First-principles data

Bi6Se2S4Te3 (Cm); HSE06+D3; average bond length from Se to its 3 closest atoms 2.948 Å; average bond length from S to its 3 closest atoms 2.859 Å
AuAg6In2 (C2/m, #12), neutral v(In) defect, 36-atom supercell, elemental reference states; DFT (LDA) (remark: doubtful: it includes the strain energy of another functional's geometry); defect formation enthalpy ΔH_f 2.0 eV
Sc2IrCo (Fm-3m, #225), (110) surface plane, d_slab = 11.1 Å; DFT-HSE06; workfunction 4.0 eV
Sc3PtNi2 (P4/mmm, #123), (101) surface plane, d_slab = 12.0 Å; DFT-r2SCAN; E_surf 1.8 J/m2
Cs2PoI6 (Fm-3m, #225), (111) surface plane, d_slab = 13.5 Å; GAM; E_surf 0.1 J/m2
Pt2SnSb3 (Pm, #6), Pb(Sb) defect (site 3 of 3), dopant: Pb, 4.17%; DFT-PBEsol; electronic DOS in a window of about ±0.4 eV centered on the Fermi energy 0.285 states/eV per atom
Zr6C5O (C2/m, #12); MACE-MPA-0 (machine-learned potential); K_0 251 GPa
La2NiGaSi2 (Imm2, #44), (100) surface plane, d_slab = 4.1 Å; AM05; workfunction 2.1 eV
FeBi2HfO6 (P2_1/c, #14), Sn(Bi) defect, 1 of 8 replaced; DFT-r2SCAN; net magnetic moment of the simulation cell (spin only) 17 Bohr magnetons; maximum local spin moment 3.752 Bohr magnetons
Ba2SnBiO6 (Fm-3m, #225), neutral v(Sn) defect, 40-atom supercell, elemental reference states; TM (remark: doubtful: it includes the strain energy of another functional's geometry); defect formation enthalpy ΔH_f 5.4 eV
Rb2LaInO4 (P2/m); DFT-HSE06; lattice parameter a 6.069 Å; unit-cell parameter b 3.564 Å; lattice parameter c 6.843 Å; mass density 5.754 g/cc; mean nearest-neighbour distance 2.448 Å; average bond length from Rb to its 6 closest atoms 2.921 Å
Ba2In2AsP (Pmn2_1, #31); sX-LDA; electronic DOS in a window of about ±0.4 eV centered on the Fermi energy 0.172 states/eV per atom
alpha-diniobium carbide (Pnma, #62), (010) surface plane, d_slab = 9.2 Å; DFT-r2SCAN; electronic DOS in a window of about ±0.2 eV centered on the Fermi energy 0.518 states/eV per atom
SrAgCrTe3 (P2_1/m, #11), (001) surface plane, d_slab = 9.4 Å; DFT-r2SCAN; mean nearest-neighbour distance 2.873 Å; z_max − z_min of the slab's atomic positions 7.213 Å; smallest interatomic separation 2.753 Å
NiAl7 (Fm-3m); DFT-PBEsol; electronic DOS in a window of about ±0.4 eV centered on the Fermi energy 0.432 states/eV per atom
hcp aluminum, Au(Al) defect, 1 of 36 replaced; DFT-HSE06 (remark: doubtful); electronic DOS in a window of about ±0.4 eV centered on the Fermi energy 0.323 states/eV per atom
BaNiGe2 (R-3m, #166); r2SCAN+rVV10; computed VBM–CBM gap 0.0 eV
Ca3Au9Sn2 (C2/m, #12); DFT-r2SCAN; lattice parameter a 14.12 Å; unit-cell parameter b 10.56 Å; lattice parameter c 4.290 Å; mass density 11.61 g/cc; mean nearest-neighbour distance 2.855 Å; β (conventional cell) 107.7 degrees
TaAu5 (P-62m, #189); vdW-DF3-opt2; electronic DOS in a window of about ±0.2 eV centered on the Fermi energy 0.385 states/eV per atom
MnCo4 (I4/m, #87); r2SCAN+SOC; electronic DOS in a window of about ±0.2 eV centered on the Fermi energy 0.667 states/eV per atom; maximum local spin moment 3.496 Bohr magnetons; magnitude of the largest atomic orbital magnetic moment 0.073 Bohr magnetons
HfSnSSe3 (P3m1, #156), neutral S(Se) defect (site 1 of 6), 36-atom supercell, elemental reference states; DFT (LDA) (remark: doubtful: it includes the strain energy of another functional's geometry); defect formation enthalpy ΔH_f -0.3 eV
Sc2S3 (Fddd), Cu substituting for Sc (site 2 of 2), 1 in 16; DFT-r2SCAN (remark: doubtful: the moment doesn't fit the electron count, so bands are partly filled on this k-mesh); net magnetic moment of the simulation cell (spin only) 1.5 Bohr magnetons; maximum local spin moment 0.499 Bohr magnetons
AgCu2BiF8 (I422, #97), neutral Ag(Cu) defect, calculated in a cell of 24 atoms; DFT-HSE06; computed gap between the highest occupied and lowest unoccupied levels 1.620 eV; net magnetic moment of the simulation cell (spin only) 2 Bohr magnetons; maximum local spin moment 0.824 Bohr magnetons
In2Sn2BiSb (Pm); DFT-PBEsol; electronic DOS in a window of about ±0.4 eV centered on the Fermi energy 0.446 states/eV per atom; mixing energy relative to InSnSb and InSnBi in the P3m1 structure 3.148 meV per atom